* non-crystalline SiO$_{2}$ with 4.1 surface OH groups per square nanometer, trimethylgallium adsorbed, 1.45 nm² periodic slab model: transition-state theory on HSE06-D3(BJ)//r2SCAN+rVV10 (remark: not checked against measurements; one patch of a glass that a learned potential made; the slab has a lower form) Arrhenius desorption activation energy of the intact molecule at 250 °C 0.61 eV, base-10 logarithm of the rate constant for desorption of the intact molecule in s⁻¹ at 150 °C 10.6, base-10 logarithm of the rate constant for desorption of the intact molecule in s⁻¹ at 250 °C 12.0, base-10 logarithm of the rate constant for desorption of the intact molecule in s⁻¹ at 350 °C 12.9
* bare W(110), tricarbonyl(trimethylenemethane)ruthenium adsorbed on a full inhibitor layer of butanethiol (bound by BuSH → C4H9* + S* + ½ H2; 2.7 per nm²), 1.48 nm² cell: transition-state theory on optB88-vdW//r2SCAN+rVV10 (remark: not checked against measurements; with estimated vibrations) Arrhenius desorption activation energy of the intact molecule at 250 °C 0.62 eV, base-10 logarithm of the rate constant for desorption of the intact molecule in s⁻¹ at 150 °C 10.2, base-10 logarithm of the rate constant for desorption of the intact molecule in s⁻¹ at 250 °C 11.6, base-10 logarithm of the rate constant for desorption of the intact molecule in s⁻¹ at 350 °C 12.5
* β-Si$_{3}$N$_{4}$(0001) surface terminated with 6.0 OH nm⁻² and 6.0 NH nm⁻², tetrakis(dimethylamido)hafnium adsorbed on a full inhibitor layer of bis(dimethylamino)dimethylsilane (bound by SiMe2(NMe2)2 + H* → SiC4H12N* + C2H7N; 2.0 per nm²), less one molecule per cell,, 1.50 nm² periodic slab model: transition-state theory on rev-vdW-DF2//r2SCAN+rVV10 (remark: not checked against measurements; the slab has a lower form; with estimated vibrations) Arrhenius desorption activation energy of the intact molecule at 250 °C 0.90 eV, base-10 logarithm of the rate constant for desorption of the intact molecule in s⁻¹ at 150 °C 8.3, base-10 logarithm of the rate constant for desorption of the intact molecule in s⁻¹ at 250 °C 10.4, base-10 logarithm of the rate constant for desorption of the intact molecule in s⁻¹ at 350 °C 11.8
* Al$_{2}$O$_{3}$ (amorphous, 7.2 surface F per nm²), MoOCl4 adsorbed, 1.11 nm² periodic slab model: transition-state theory on rev-vdW-DF2//r2SCAN+rVV10 (remark: not checked against measurements; includes a rearrangement of the surface; one patch of a glass that a learned potential made; the slab has a lower form) Arrhenius desorption activation energy of the intact molecule at 250 °C 0.96 eV, base-10 logarithm of the rate constant for desorption of the intact molecule in s⁻¹ at 150 °C 5.8, base-10 logarithm of the rate constant for desorption of the intact molecule in s⁻¹ at 250 °C 8.0, base-10 logarithm of the rate constant for desorption of the intact molecule in s⁻¹ at 350 °C 9.4, base-10 logarithm of the rate constant for desorption of the intact molecule in s⁻¹ at 450 °C 10.5
* ruthenium (0001) surface with an ordered (2×2) oxygen adlayer in hcp hollows at 1/4 monolayer coverage, MoF6 adsorbed, 1.01 nm² periodic slab model: transition-state theory on rev-vdW-DF2//r2SCAN+rVV10 (remark: not checked against measurements) Arrhenius desorption activation energy of the intact molecule at 250 °C 0.57 eV, base-10 logarithm of the rate constant for desorption of the intact molecule in s⁻¹ at 150 °C 10.0, base-10 logarithm of the rate constant for desorption of the intact molecule in s⁻¹ at 250 °C 11.3, base-10 logarithm of the rate constant for desorption of the intact molecule in s⁻¹ at 350 °C 12.1, base-10 logarithm of the rate constant for desorption of the intact molecule in s⁻¹ at 450 °C 12.7